| Formula | Space group | Theory | Bulk elastic modulus [GPa] |
|---|---|---|---|
| FeHf3Ru2 | P4/mmm, no. 123 | DFT-r2SCAN | 192 |